compound	space group	case	method	remark	result	experiment
K2Li2SnTe4	Fmm2	+3.6% biaxial strain in the (001) plane	DFT-HSE06	-	calculated direct gap Eg,dir 2.080 eV	-
In3AlSb4	Pm	cell parameters taken from Ga3AlSb4	DFT-r2SCAN	-	calculated direct gap Eg,dir 0.960 eV	-
BaTe	Pm-3m	-1.5% biaxial strain in the (001) plane, other dimensions held	DFT-HSE06	-	calculated direct gap Eg,dir 1.647 eV	-
BaY2O4	Fd-3m	(110) in-plane biaxial strain of +2.25%	LAK	-	calculated direct gap Eg,dir 4.168 eV	-
Al2PAs	P21/m	-	sX-LDA	-	calculated direct gap Eg,dir 0.712 eV	-
Ge2Bi2S5	R3m	-	r2SCAN+rVV10	doubtful: the gap is so narrow that the bands may be crossed or inverted	calculated direct gap Eg,dir 0.245 eV	-
AgCu2PS4	I-42m	-	DFT-HSE06	-	calculated direct gap Eg,dir 2.631 eV	-
bixbyite Al2O3	Ia-3	-	DD-RSH-CAM	-	calculated direct gap Eg,dir 9.530 eV	Al2O3 (α, R-3c): band gap = 8.7 eV (single crystal)
C2F6O3	P-1	at 3 GPa	r2SCAN+rVV10	-	calculated direct gap Eg,dir 5.544 eV	-
Li3AgCl4	R3m	+2% biaxial strain in the (0001) plane, other dimensions held	GW (G0W0@HSE06)	-	calculated direct gap Eg,dir 5.547 eV	-
Sc2InGaN4	P4mm	-	ωB97X	-	calculated direct gap Eg,dir 6.416 eV	-
Cu3VS3Se	R3m	+1.5% [11-20] uniaxial strain	B3LYP	-	calculated direct gap Eg,dir 2.597 eV; E_strain 0.714 meV atom⁻¹; stress along the uniaxial loading direction (positive for tension) 0.687 GPa	-
CuAgGa2Br8	C2	at 3 GPa	DFT-HSE06	-	calculated direct gap Eg,dir 3.461 eV	-
Ca3Zn3BiP2H3	R3	-	PBEsol+D3	-	calculated direct gap Eg,dir 1.600 eV	-
Ba4SnSiO8	Pm	-	HISS	-	calculated direct gap Eg,dir 5.794 eV	-
SrAl4O7	C2/c	+1% biaxial strain in the (001) plane	DFT-HSE06	-	calculated direct gap Eg,dir 5.425 eV	SrAl4O7 (C2/c): optical gap = 5.11 eV (powder, doped with 15% Dy3+, combustion synthesis, UV absorption)